First-principles data

1. amorphous InGaZnO4, Zn atom (with a share of the trapped electrons; neighbours O at 1.93, 1.99 and 2.12 Å; nearest metal In at 2.69 Å; 2.92 Å from the defect) at interstitial H (charge -1; as a hydroxyl; nearest metals Ga at 2.5 Å, In at 2.6 Å, Zn at 2.8 Å, Zn at 2.9 Å and In at 3.1 Å): LAK ΔSCF on r²SCAN geometries (remark: not checked against measurements; a learned potential made the glass; it may ionize in a larger cell; metals trap two of the electrons, and in HSE06 such forms are almost never as stable as charge +1; without the cell's charged background, about 0.2 eV higher per unit of positive charge) Zn 2p binding energy relative to the average for zinc in the defect-free film -0.45 eV